[HSE06 on r2SCAN geometries] amorphous 1:3:6 indium-gallium-zinc oxide, Zn atom (bonded to 4 O; 3.46 Å from the defect) at an O vacancy holding one H (charge +1; as H on metal; the missing O was bonded to 2 Ga and 2 Zn; nearest metals Zn at 1.8 Å, Ga at 1.9 Å, Ga at 2.4 Å, Zn at 2.4 Å and Ga at 3.5 Å) (remark: such values missed their lab check; a learned potential made the glass): ⁶⁷Zn quadrupole coupling C_Q (eQV_zz/h) = -15.3 MHz
[r2SCAN+rVV10] ZrN (100) surface, bare before adsorption, with 9.5 × 10¹⁴ H atoms/cm² adsorbed, removal of one surface atom as NH3(g), 0.84 nm^2 surface supercell (remark: not checked against measurements; an upper bound): lowest-energy removal cost among the sites examined, any ligands taken off the surface = 3.39 eV
[rev-vdW-DF2] Co(PF3)3/Co(0001) (remark: a bond is so stretched that an adsorbate may be little more than its pieces; a ligand is bound by another atom than usual; some starts fell apart, so it may be short-lived): shortest Co_ads–Co_surf distance = 2.22 Å, shortest adsorbate-to-substrate P–Co bond distance = 2.05 Å, max. F-P bond length (adsorbate) = 1.67 Å, intramolecular Co–F bond length of the adsorbed species = 2.21 Å
[HSE06 on r2SCAN geometries] Ge (Fd-3m) with Mg on 1.56% of the Ge sites (6.8×10²⁰ cm⁻³), periodic array of neutral dopants, at the undoped r2SCAN lattice, no spin-orbit coupling, conduction band edge taken at L (remark: not checked against measurements): energy of the VBM above the Fermi level for the undoped host at the same hole concentration, assuming rigid bands = 0.489 eV, D(E_F) for rigid bands of the pure host at matched hole density = 4.7e+21 per eV per cm³
[HSE06 ΔSCF on r2SCAN+rVV10 geometries] hydroxylated hexagonal La2O3(0001) (10.0 OH/nm²), surface O atom (bonded to 2 La, and to Ti of the adsorbate; 0.1 Å below the adsorbate-free surface's top heavy atom) beside the adsorbed product of the step O-H* + Ti(NMe2)4 → O-Ti(NMe2)3* + HNMe2, at a coverage of 0.83/nm² (remark: its lab check passed, but had no case like this; one of several forms of this termination; the surface is metastable, as it has a lower form; the product may have lower forms; a little less sure, as it converged slowly): O 1s binding energy (referenced to the vacuum level of the adsorbate-free surface, calibrated to one measured line) = 532.83 eV
[harmonic transition-state theory on RPBE//rev-vdW-DF2] the reaction Mo(N(CH3)2)4* → Mo(CH3NCH2)(N(CH3)2)3* + H* on Mo(321) precovered with 5.4 Si per nm², 1.67 nm² cell (remark: may be too fast, as any rise to the separated fragments isn't counted; the reactant is unbound in this method, so this means little): 200 °C forward rate constant, log10(k/s⁻¹) = 7.1, 300 °C forward rate constant, log10(k/s⁻¹) = 8.2, 400 °C forward rate constant, log10(k/s⁻¹) = 9.0
[ωB97M-V/C-PCM//B3LYP-D4] rupture of the Ga–O bond of Ga(OH)2(H2O)-OGa(OH)2(H2O) (a molecular model of Ga2O3) on attack by acetic acid in water, 3 additional explicit water molecules, 1 M etchant, pathway in which the metal first binds the incoming group (remark: this method missed its lab check; includes the metal's uptake of water; the metal may hold too few waters; forms with a further bridge, which can be much lower, were left out): ΔG of the intermediate vs. separated reactants (bond intact, new ligand other than H2O on the metal, 25 °C) = -44.2 kJ/mol, ΔG(separated reactants → product complex) at 25 °C = -12.8 kJ/mol
[PBEsol ΔSCF on r2SCAN+rVV10 geometries] monoclinic HfO2(-111) fluorinated to 18.3 F atoms/nm², surface Hf atom (bonded to 4 F and 4 O, and to N of the adsorbate; 2.5 Å below the adsorbate-free surface's top heavy atom) beside intact adsorbed benzotriazole, at a coverage of 0.76/nm² (remark: its lab check passed, but had no case like this; the surface is metastable, as it has a lower form; a bond of the surface opens; less sure for a transition metal in a compound): hafnium 4f7/2 core-electron binding energy shift (ΔCEBE) from the same level in the substrate = 1.00 eV
[r2SCAN] SiC(100) (F-43m, cubic), 19.6 Å slab, cut between atomic planes 1.09 Å apart, with Si outermost on one side and C on the other, reconstructed in a cell of 4.35 × 4.35 Å, on the side cut with Si outermost, for the outermost Si atom (remark: may depend on the slab's thickness): net Bader charge = 1.34 e, closest Si-C contact = 1.898 Å
[r2SCAN+rVV10] hydroxylated α-Al2O3(1-102), with 4.1 terminal OH and 4.1 bridging OH per nm², after adsorbing 0.8 HCl per nm², 1.22 nm² cell (remark: the starting surface has a lower form): E_VBM − E_vac for the upper half of the slab = -6.67 eV, LUMO energy of the top half of the slab with respect to the vacuum level = -1.34 eV
[LAK on r2SCAN geometries] amorphous indium gallium oxide with an atomic In:Ga ratio of 1:2, In atom (bonded to 6 O; 3.04 Å from the defect) at an O vacancy with one H 2.7 Å away (charge -1; as H on metal; the missing O was bonded to 1 In and 2 Ga; the metals nearest to the vacant site are Ga at 0.8 Å, In at 2.3 Å, Ga at 2.8 Å, Ga at 3.2 Å and Ga at 3.5 Å) (remark: such values missed their lab check, which had only other elements; a learned potential made the glass; metals trap two of the electrons, and in HSE06 such forms are almost never as stable as charge +1; the sign means little, as η is near 1): ¹¹⁵In NMR quadrupolar coupling parameter C_Q = -286 MHz
[HSE06 ΔSCF on r2SCAN geometries] amorphous indium zinc oxide with an atomic In:Zn ratio of 1:1, O atom (of a hydroxyl; neighbours Zn at 2.00 Å (which has 4 O), In at 2.20 Å (5 O), In at 2.22 Å (5 O); H at 1.009 Å; 1.01 Å from the defect) at an O vacancy holding two H (charge +2; as one H on metal and a hydroxyl; the missing O was bonded to 2 In and 2 Zn; nearest metals Zn at 1.9 Å, In at 2.1 Å, Zn at 2.6 Å, In at 3.0 Å and In at 3.6 Å) (remark: a learned potential made the glass; without the cell's charged background, about 0.2 eV higher per unit of positive charge): ΔE_B(O 1s) with respect to the pristine-film O average = 1.61 eV
[transition-state theory on HSE06-D3(BJ)//r2SCAN+rVV10] (0001)-oriented beta-Si3N4 with surface concentrations of 6.0 NH2/nm2 and 6.0 NH/nm2, reaction N-H* + B(NMe2)3 → N-B(NMe2)2* + HNMe2 (first ligand exchange), slab area 1.50 nm² per cell (remark: r2SCAN+rVV10 missed its lab check on barriers): lg(k/s⁻¹) for passage over the barrier from the adsorbed state at 100 °C = -15.0, lg(k/s⁻¹) for passage over the barrier from the adsorbed state at 200 °C = -9.3, lg(k/s⁻¹) for passage over the barrier from the adsorbed state at 300 °C = -5.5, lg(k/s⁻¹) for passage over the barrier from the adsorbed state at 400 °C = -2.9
[r2SCAN + harmonic transition-state theory] a Ga dangling bond (backed by three As) near the interface of Al2O3 on In0.5Ga0.5As(110), 1.2 Å into the In0.5Ga0.5As from interface 1, the upper (110) face of In0.5Ga0.5As against Al2O3, total charge 0, reaction: Ga-H + H′2 → Ga-H′ + HH′ (remark: one path at one site in one model; only H's modes are counted, with one too many at the saddle; no tunnelling; not checked against measurements): deuterium kinetic isotope effect (k_H/k_D) on the forward rate constant at 125 °C = 1.1, deuterium kinetic isotope effect (k_H/k_D) on the forward rate constant at 400 °C = 1.2, hydrogen/deuterium rate ratio of the back reaction at 125 °C = 1.0, hydrogen/deuterium rate ratio of the back reaction at 400 °C = 1.2
[ωB97M-V//ωB97X-D3(BJ)] product complex of the gas-phase silylation Ti(N(CH3)2)2Cl2 + Si2H6 → Ti(N(CH3)2)(SiH3)Cl2 + SiH3N(CH3)2, spin-zero state (remark: not checked against measurements): ΔH(298 K) relative to separated reactants = 4.4 kJ/mol
[HSE06] wurtzite GaN, Cd on the Ga site complexed with Zn on the Ga site (CdGa–ZnGa), charge -1, spin 1/2, about C1 symmetry, nucleus: Ga with 4 N at 1.92 to 1.95 Å, 1.92 Å from the atom with the most spin: ⁶⁹Ga quadrupolar coupling constant C_Q = 5.38 MHz, quadrupolar asymmetry parameter η_Q = 0.53, local spin population from Voronoi analysis = -0.004 electrons, spin-up minus spin-down s occupation in the atom's PAW sphere = -0.005 electrons, p-projected spin magnetization within the atom's PAW sphere = -0.010 electrons, d-orbital spin population in the atom's PAW sphere = 0.009 electrons
[ωB97M-V//ωB97X-D3(BJ)] protolysis reaction TiBr4(g) + CH3C(O)OH(g) → Ti(CH3C(O)O)Br3(g) + HBr(g): κ_Eckart (highest TS, 100 °C) = 1, κ_Eckart (highest TS, 200 °C) = 1, κ_Eckart (highest TS, 300 °C) = 1, κ_Eckart (highest TS, 400 °C) = 1
[r2SCAN] ferroelectric NbLiO3, Pt on the Nb site (PtNb) (remark: the spin is unsure): unpaired electron number in the q = +5 state = 0.0, unpaired electron number in the q = +4 state = 1, unpaired electron number in the q = +3 state = 2, unpaired electron number in the q = +2 state = 3, unpaired electron number in the q = +1 state = 2, unpaired electron number in the q = 0 state = 1
[LDA] HfSSe over SnS2 (Se, Hf and S planes from the bottom up) under AbC AbC-to-AbC BcA sliding, registry given bottom first, anions in caps, strained to a shared lattice constant a (remark: not checked against measurements; the LDA lacks long-range dispersion): interlayer binding energy in AbC AbC stacking = 12.70 meV/Å^2
[r2SCAN on r2SCAN+rVV10 geometries] clean (111) surface of Cu2O, reacted MeSO3H (split into CH3O3S (on Cu) and H (on O)), at a coverage of 0.81/nm² (remark: another termination may be more stable; the surface is metastable, as it has a lower form; includes a rearrangement of the slab; other products may be lower): adsorbate-induced VL shift vs. the surface before adsorption = -0.52 eV
[optB86b-vdW on r2SCAN geometries] TaN (P-6m2), dissolved Au, rich limits set by the pure elements or spontaneous vacancies, ignoring other compounds (remark: the same calculation in r2SCAN missed its lab check; may not be converged with the cell's size; this route is in doubt): Q (V_N mechanism, equilibrium, Ta-rich, from the most stable site) = 8.86 eV, N-rich equilibrium activation enthalpy of diffusion via V_N, with its most stable site as the zero of energy = 16.87 eV
[optB86b-vdW on r2SCAN geometries] MoP (P-6m2, hexagonal), Ag on the Mo site (AgMo), chemical potentials bounded by the elemental phases or spontaneous vacancy formation, competing compounds not considered (remark: not checked against measurements): dissolution energy of Ag from bulk Ag (Mo-rich) = 3.21 eV, dissolution energy of Ag from bulk Ag (P-rich) = 1.84 eV
[RPBE//r2SCAN+rVV10] Si0.5Ge0.5(100)-(2×1), with one H on each dimer atom, etch step (*Ge)SiF3 + HF(g) + H2O(g) → *GeH + H2O(g) + SiF4(g) (HF breaking the last Si-Ge back bond, with H2O as the proton's relay; once the site has reacted with 2 HF), at a site where one Si atom starts bonded to F at 1.58, F at 1.59, F at 1.59, Ge at 2.37 Å, 1.22 nm² cell (remark: not checked against measurements; one random arrangement of the alloy): co-adsorption energy of both molecules before reaction (negative if bound) = -0.18 eV, energy change of reaction, separated reactants to products after desorption = -1.60 eV, ΔE from separated reactants to adsorbed products, prior to desorption = -1.41 eV, E_des of both gaseous products = -0.19 eV
[r2SCAN molecular dynamics] WS2, recoil event initiated on the sulfur sublattice, 2H stacking, CN = 3 (W), 150-atom cell, 0 K, cell parameters from r2SCAN+rVV10, launched in the [-1 0.04 0.96 0.42] direction, 4° off the nearest bond, miss distance 0.2 Å from the W atom 2.4 Å in front: highest kinetic energy reached by any atom except the primary knock-on atom after a recoil of 6.91 eV = 2.3 eV, highest kinetic energy reached by any atom except the primary knock-on atom after a recoil of 9.95 eV = 3.5 eV, highest kinetic energy reached by any atom except the primary knock-on atom after a recoil of 14.3 eV = 5.2 eV, highest kinetic energy reached by any atom except the primary knock-on atom after a recoil of 15.7 eV = 5.8 eV, highest kinetic energy reached by any atom except the primary knock-on atom after a recoil of 17.2 eV = 6.4 eV
[r2SCAN+rVV10] GaAs(110) slab with 6.7 HBr per nm² adsorbed on its originally bare surface, 1.35 nm^2 surface supercell (remark: a rebuilt layer, which a real surface needn't reach; from a provisional projection): bond-averaged ICOHP before surface treatment for the retained back bonds to gallium of a raised surface arsenic atom binding 2 added H = -5.55 eV, avg. intact As-Ga back-bond ICOHP (after modification, lifted surface As bonded to 2 added H) = -4.79 eV
[HSE06] BN (F-43m, cubic), Cr on the B site (CrB), charge 0, spin 3/2, about C2v symmetry, nucleus: N with 3 B at 1.53 Å and 1 Cr at 1.82 Å, 1.82 Å from the atom with the most spin, mean of 2 alike: ¹⁴N principal hyperfine coupling constant (smallest in magnitude) = -2.81 MHz, ¹⁴N principal hyperfine coupling constant (middle by magnitude) = -3.32 MHz, ¹⁴N hyperfine A-tensor eigenvalue with the largest absolute value = -5.20 MHz, core polarisation term of the ¹⁴N isotropic HFCC = 0.67 MHz
[r2SCAN] cubic Y2O3, Si on the Y site complexed with a missing O atom (SiY–VO), charge +2, C1 symmetry, local vibrational mode: the 3rd highest of 4, mainly a stretch of O-Si: fractional contribution to the mode's kinetic energy from the larger contributor of 2 oxygen atoms 1.69 Å from the defect's silicon = 0.54, fraction of the mode's kinetic energy localized on the defect's Si atom = 0.35, fraction of the mode's kinetic energy on one O atom 1.68 Å from the defect Si atom = 0.02, KE(O)/KE(mode) for O at 1.69 Å from defect Si (lower ratio of 2 such atoms) = 0.02, angular deviation from ⟨111⟩ of the motion of the silicon atom in the defect = 21 °
[PBEsol on HSE06 geometries] ZrHfO4 (Pc, monoclinic), La on the Hf site complexed with a missing O atom (LaHf–VO), polar orthorhombic phase, Hf and Zr in alternate (001) planes, charge -2, spin 1/2, on the O site with 2 Hf and 1 Zr at a mean 2.11 Å, about C1 symmetry, nucleus: Zr with 7 O at 2.00 to 2.29 Å, with the most spin (remark: not checked against measurements): quadrupole interaction constant eQV_zz/h for zirconium-91 = -30.0 MHz
[LC-ωPBE-D3(BJ)/SMD//B3LYP-D4] aqueous cleavage of the Si-O bond of Si-OH at a corner of the cube Si8O12, whose other corners bear H (a cluster model of SiO2) by HF, with 3 extra explicit water molecules and 1 M etchant, via an associative route (remark: this method missed its lab check): G_rel of the reactant complex (RC) at 25 °C, with the infinitely separated reactants set to zero = 22.6 kJ/mol, free energy of activation from the separated reactants to the first transition state at 25 °C (Si–F bond formation with 2 hydrogen transfers) = 59.6 kJ/mol, Gibbs energy change from the separated reactants to the first intermediate (adduct) at 25 °C = 55.8 kJ/mol, relative Gibbs energy of TS2 (2 H transfers, 25 °C, separated reactants = 0) = 62.9 kJ/mol, relative Gibbs energy of the adduct INT2 (25 °C, separated reactants as zero) = 49.5 kJ/mol
[ωB97M-V/SMD//B3LYP-D4] aqueous-phase scission of the indium–nitrogen bond in InCl2(H2O)-NHIn(OH)2(H2O) (a molecular model for InN) by HCl, microsolvated by 3 additional H2O, c(preassociated etchant) = 1 mol/L, entering ligand first adds to the metal center (remark: this method missed its lab check; the metal has fewer neighbors than in many solids, so may react far more easily than its film; the metal may hold too few waters; ωB97M-V's barriers on metals are below measured ones; forms with a further bridge, which can be much lower, were left out): gas-phase electronic contribution to ΔG‡ at 25 °C = 44.0 kJ/mol, ΔΔG‡_solv (continuum model, 25 °C) = 25.2 kJ/mol, ΔZPVE term in ΔG‡ (25 °C) = -3.8 kJ/mol, thermal enthalpy term in the activation free energy at 25 °C = -2.3 kJ/mol, entropic contribution (−TΔS‡) to the Gibbs free energy of activation at 25 °C = 3.6 kJ/mol
[DD-PBE0 on HSE06 geometries] m-ZrO2, Ta on the Zr site complexed with interstitial H (Ta_Zr–H_i), charge +1, spin 1/2, about C1 symmetry, nucleus: Ta with 7 O at 2.06 to 2.20 Å and 1 H at 2.36 Å, part of the defect and with the most spin (remark: this charge is never the stable one): local spin population from Voronoi analysis = 0.645 electrons
[G0W0@ωB97X-D3(BJ)//ωB97X-D3(BJ)] gaseous TiCl3(NEt2), name: trichloro(diethylamido)titanium (remark: not checked against measurements): E_B of occupied level 7 (numbered from the HOMO, degenerate levels grouped) = 12.4 eV, E_B of occupied level 8 (numbered from the HOMO, degenerate levels grouped) = 12.6 eV, E_B of occupied level 9 (numbered from the HOMO, degenerate levels grouped) = 13.1 eV, E_B of occupied level 10 (numbered from the HOMO, degenerate levels grouped) = 13.2 eV, E_B of occupied level 11 (numbered from the HOMO, degenerate levels grouped) = 13.5 eV, E_B of occupied level 12 (numbered from the HOMO, degenerate levels grouped) = 13.8 eV